{"formula": "BaTi6O13", "sg": "P-1", "xc": "HSE", "theoretical least direct gap [eV]": 4.33, "theoretical band gap with spin-orbit coupling [eV]": 4.31}
{"formula": "NiGaRhO4", "sg": "P4122", "xc": "HSE", "theoretical least direct gap [eV]": 3.04}
{"formula": "InSiS3", "sg": "C2/m", "xc": "HSE", "theoretical least direct gap [eV]": 2.57, "theoretical band gap with spin-orbit coupling [eV]": 2.29}
{"formula": "Tl2InPuBr8", "sg": "P2/m, No. 10", "xc": "HSE", "theoretical least direct gap [eV]": 2.82}
{"formula": "C10H7N3", "sg": "P-1", "xc": "HSE", "theoretical least direct gap [eV]": 3.47, "theoretical band gap with spin-orbit coupling [eV]": 3.47}
{"formula": "CsYGeI6", "sg": "P312, No. 149", "xc": "HSE", "theoretical least direct gap [eV]": 3.78, "theoretical band gap with spin-orbit coupling [eV]": 3.58, "theoretical least direct gap with spin-orbit coupling [eV]": 3.58}
{"formula": "AlVO4", "sg": "C2221", "xc": "HSE", "theoretical least direct gap [eV]": 4.95, "theoretical band gap with spin-orbit coupling [eV]": 4.94}
{"formula": "Li2LaNpTe4", "sg": "P2/m, No. 10", "xc": "HSE", "theoretical least direct gap [eV]": 1.49}
{"formula": "Rb3K3MnBr8", "sg": "R-3m, No. 166", "xc": "HSE", "theoretical least direct gap [eV]": 4.59}
{"formula": "YScO2(O2)", "sg": "Cm, No. 8", "xc": "GW (G₀W₀@r²SCAN)", "theoretical least direct gap [eV]": 6.34, "quasiparticle weight at valence top": 0.77, "quasiparticle weight at conduction bottom": 0.80, "theoretical band gap with spin-orbit coupling [eV]": 6.19, "theoretical least direct gap with spin-orbit coupling [eV]": 6.34}
{"formula": "Rb3NaBe2F8", "sg": "P-3m1", "xc": "HSE", "theoretical least direct gap [eV]": 9.15, "theoretical band gap with spin-orbit coupling [eV]": 9.07}
{"formula": "BiSiF7", "sg": "P21, No. 4", "xc": "HSE", "theoretical least direct gap [eV]": 7.61, "theoretical band gap with spin-orbit coupling [eV]": 5.95, "theoretical least direct gap with spin-orbit coupling [eV]": 6.01}